First-principles data

- 4H-SiC [P63mc], Pb on C's site, 4H polytype, hexagonal (h) C site, neutral, 1e20 defects/cm³, averaged over directions: r²SCAN + T-matrix and Boltzmann transport (remark: this method missed its lab check) κL reduction at 300 K 71 %, additional thermal resistivity at 300 K 5.9 m K/kW